Task: estimate the GGA-PBEsol result for Co2Au10InSn3 (Cm) (no spin).
Answer: a-axis length 10.91 Å, lattice constant b 8.873 Å, c lattice constant 7.819 Å, crystallographic density Dx 15.11 g/cm3 and mean nearest-neighbour distance 2.710 Å

Q: What does GGA-PBEsol give for O9 Pb2 Sn1 Zr3 (P4/mmm) (at the lattice parameters of Pb2SnTi3O9) (remark: doubtful)?
A: The electron effective mass m* is 0.23 m0.

Q: What does MS1 give for Ge1 Li1 Lu1 Pd1 (F-43m)?
A: The computed direct gap Eg,dir is 0.893 eV.

Task: estimate the r²SCAN result for V4TiC5 (R-3m) (-2% biaxial strain in the (0001) plane).
Answer: lattice strain perpendicular to the (0001) planes 1.132 %

Task: estimate the GGA-PBEsol result for Bi1 Nb2 O6 (C2/m).
Answer: K0 121 GPa

Q: What does HSE06 give for MgIn2SiN4 (I-42m) (+1.6% biaxial strain in the (001) plane)?
A: The computed bandgap is 2.40 eV.

Task: estimate the CAM-B3LYP result for carbon dioxide (P42/mnm).
Answer: computed bandgap 11.37 eV

Task: estimate the GGA-PBEsol result for lanthanum copper oxysulfide (P4/nmm).
Answer: lowest optical-branch frequency at the BZ center (negative for an imaginary mode) 68.37 cm^-1, mean electronic dielectric constant ε∞ 7.663 and mean long-wavelength refractive index 2.768

Q: What does GGA-PBEsol give for B2 Co1 Ga1 O6 (R-3) (AFM, alternating (0001) planes)?
A: The mean atomic volume is 8.2 Å³ per atom.

Task: estimate the r2SCAN+SOC result for Se2 V5 (I4/mmm) (remark: doubtful: it includes the strain energy of another functional's geometry).
Answer: ΔHf -0.43 eV per atom

Task: estimate the r²SCAN result for Ca2 In1 Pt2 (C2/c) ((100) in-plane biaxial strain of +1%).
Answer: d_max from Ca to its first coordination shell 3.764 Å and lattice strain perpendicular to the (100) planes -1.006 %

Q: What does GGA-PBEsol give for Au4AgSn (C2/m)?
A: The density of electronic states g(E) within roughly 0.2 eV on either side of the Fermi level is 0.242 states/eV per atom.